Q: What does r2SCAN on HSE06 geometries give for a B atom occupying a C lattice site neighboring a B atom occupying a Si lattice site in 3C-SiC (F-43m, #216) (3C polytype, charge +1, spin 1/2, about Cs symmetry, nucleus: B with 3 Si at 1.93 to 1.99 Å, part of the defect and with the most spin) (remark: probably depends on the cell's size)?
A: The quadrupole coupling eQVzz/h of ¹¹B is 5.12 MHz and the net spin on the atom (in its Voronoi cell) is 0.219 electrons.

Q: What does r2SCAN-D4//ωB97X-D3(BJ) give for the gas-phase ligand exchange MoH2(EtCp)2 + Al(CH3)3 → MoH(EtCp)2(CH3) + AlH(CH3)2 (remark: not checked against measurements)?
A: The reaction enthalpy at 298 K is 84.8 kJ/mol.

Task: estimate the r2SCAN+rVV10//rev-vdW-DF2 result for the reaction Co(tmeda)Cl2* → Co(CH3N(CH2)CH2CH2N(CH3)CH3)Cl2* + H* on Co/Si-terminated CoSi(100) precovered with 5.1 CH3 per nm² (1.56 nm² cell, tmeda: tetramethylethylenediamine) (remark: the same calculation in rev-vdW-DF2 missed its lab check on clean surfaces' barriers; the energy of spin polarization is rev-vdW-DF2's; the barrier may be too low, as DFT didn't follow the whole path; the slab's lower magnetic state isn't used; may be off by tenths of an eV, from the treatment of spin).
Answer: activation barrier from the adsorbed reactant 1.78 eV

Q: What does rev-vdW-DF2 give for Ni(CH2CHCH)Cp adsorbed on Al-terminated Ni2Al3(10-11) (remark: some starts fell apart, so it may be short-lived)?
A: The shortest bond from adsorbate Ni to surface Al is 2.31 Å, the shortest bond from adsorbate C to surface Al is 2.08 Å, the longest C-C bond length within the adsorbate is 1.47 Å and the longest Ni-C bond length within the adsorbate is 2.19 Å.

Task: estimate the r2SCAN result for a S atom occupying an O lattice site neighboring a Zn vacancy in wurtzite ZnO (charge -2, Cs symmetry, local vibrational mode: the 3rd highest of 4 found about its light atoms, mainly a stretch of Zn-S, in a phonon gap).
Answer: share of the mode's kinetic energy (on the defect's S) 0.40, share of the mode's kinetic energy (on a Zn 2.26 Å from the defect's S) 0.17, share of the mode's kinetic energy (on a nearby O) 0.06, share of the mode's kinetic energy (on a nearby Zn, the highest in share of 4 such) 0.04, share of the mode's kinetic energy (on a nearby Zn, the 2nd highest in share of 4 such) 0.03 and share of the mode's kinetic energy (on a nearby Zn, the 3rd highest in share of 4 such) 0.03

Task: estimate the HSE06 result for a N atom occupying an As lattice site neighboring a Ga vacancy in zinc-blende GaAs (ground-state structure at each charge state q) (remark: the spin is unsure; it may have changed its form).
Answer: transition level above the valence band top at -2% biaxial strain in the (001) plane in the most favourable orientation (-1/-2) 0.303 eV

Q: What does HSE06 give for a Mg atom occupying a Hf lattice site neighboring a W atom occupying a Hf lattice site in monoclinic HfO2 (P2_1/c, #14) (charge +1, spin 1/2, about C1 symmetry, nucleus: O with 1 Mg at 2.16 Å and 2 Hf at 2.17 to 2.24 Å, with the most spin) (remark: this charge is never the stable one)?
A: The isotropic ¹⁷O hyperfine coupling a is -45.1 MHz, the axial ¹⁷O hyperfine coupling b (A∥ = a + 2b) is -128 MHz, the quadrupole coupling eQVzz/h of ¹⁷O is -15.2 MHz, the field-gradient asymmetry η is 0.07, the net spin on the atom (in its Voronoi cell) is 0.881 electrons and the net s spin on the atom (in its PAW sphere) is 0.012 electrons.

Q: What does PBEsol + non-self-consistent spin-orbit coupling on rescaled r2SCAN geometries give for a self-supporting film (orientation (112), thickness 1.13 nm) of tetragonal NbAs (I4_1md, #109) (asymmetric slab of 10 atomic layers, ordered O adlayer of 3.2 atoms/nm² on the Nb-terminated top surface, T = 300 K, transport along [1-10]) (remark: not checked against measurements; functionals differ widely on its moments)?
A: The ballistic conductance per width is 1.76 G₀/nm, the ballistic conductance per cross-sectional area is 0.121 ×10¹⁵ S/m², the ratio to the bulk's ballistic conductance per area is 2.32 and the ratio to the bulk's conductivity (at the same constant relaxation time) is 0.721.

When AlN (P63mc) is measured, the defect level above the valence band is 630 meV, or 0.63 eV (for Mg, acceptor activation energy) and the defect level above the valence band is 530 meV (for Mg, acceptor, approximate).
Q: What does r2SCAN give for a Mg atom occupying an Al lattice site in 2H-AlN (μ_tot(q = 0) = 1 μB, μ_tot(q = -1) = 0 μB) (remark: this method missed its lab check)?
A: The transition level above valence band (0/-1) is 0.29 eV and the transition level below conduction band (0/-1) is 4.62 eV.

Q: What does ωB97M-V//ωB97X-D3(BJ) give for the gas-phase fragmentation reaction [Cr(C2H4)(CO)4]⁺ → [CO]⁺ + Cr(C2H4)(CO)3 (remark: not checked against measurements; far from the other functionals; the double hybrid and the other functionals disagree; a ground state's spin is unsure)?
A: The dissociation energy at 0 K is 8.76 eV.

Q: What does HISS give for the (V_O + H) complex near the SiO2/Si0.75Ge0.25(001) interface with Si0.75Ge0.25 coherently strained to Si (1.8 Å into the a-SiO2 from interface 1) (remark: one site in one model; its depth differs with its charge; the same calculation in HSE06 missed its lab check)?
A: The transition level above valence band of Si0.75Ge0.25 (+1/0) is 0.50 eV and the transition level above valence band of Si0.75Ge0.25 (0/-1) is 1.12 eV.

Q: What does r2SCAN molecular dynamics give for the recoil ejection of H from the surface of Ge(100)-(2×1) where each dimer bears one SH on one atom and one H on the other, the SH all on the same side of the row (3.314 eV H recoil perpendicular to and away from the surface, site 0.89 Å below the outermost atom, 1 H–Ge surface bond, cell area 1.28 nm², 0 K, one run)?
A: The kinetic energy of the H along the normal (at 2.26 fs) is 2.28 eV, the kinetic energy of the H along the normal (at 5.28 fs) is 0.99 eV, the kinetic energy of the H along the normal (at 9.8 fs) is 0.45 eV and the kinetic energy of the H along the normal (at 16.14 fs) is 0.23 eV.

Q: What does HSE06 on r2SCAN geometries give for a Zn atom (bonded to 4 O; 3.04 Å from the defect) at interstitial H (charge -1; as H on metal; nearest metals In at 1.8 Å, Zn at 2.4 Å, Zn at 2.5 Å, In at 2.8 Å and Zn at 3.0 Å) in amorphous mixed oxide of indium, gallium and zinc in the atomic proportions 2:1:3 (remark: such values missed their lab check; a learned potential made the glass; usually not the lowest form at this charge)?
A: The quadrupole coupling C_Q of ⁶⁷Zn is -26.9 MHz.

Task: estimate the HSE06 result for a single hafnium atom adsorbed on a suspended InSe monolayer (remark: the same atoms are lower as another defect; such sites, shapes and spins missed their lab check).
Answer: height of the Hf atom above the sheet's outer atomic plane (charge 0) 0.45 Å

Task: estimate the LAK on r2SCAN geometries result for a Ga atom (bonded to 4 O; 3.20 Å from the defect) at an O vacancy with one H 2.6 Å away (charge -1; as H on metal; the missing O was bonded to 2 In and 2 Zn; the metals nearest to the vacant site are In at 1.6 Å, In at 2.0 Å, Zn at 2.2 Å, Zn at 2.3 Å and Ga at 3.4 Å) in InGaZnO4 (amorphous, low density, 5.24 g/cm³) (remark: such values missed their lab check; a learned potential made the glass; metals trap two of the electrons, and in HSE06 such forms are almost never as stable as charge +1).
Answer: quadrupole coupling C_Q of ⁷¹Ga 25.5 MHz

Q: What does ωB97X-D3(BJ) give for the gas-phase ligand exchange IrCl(CO)3 + SiH2Cl2 → IrH(CO)3 + SiHCl3?
A: The Ir-Cl distance (reacting bond in the first reactant) is 2.33 Å, the Ir-Cl Mayer bond order (reacting bond in the first reactant) is 0.75, the Hirshfeld charge on the Ir in the first reactant is 0.00 e, the Si-H distance (reacting bond in the second reactant) is 1.47 Å, the Si-H Mayer bond order (reacting bond in the second reactant) is 0.94 and the Hirshfeld charge on the Si in the second reactant is 0.35 e.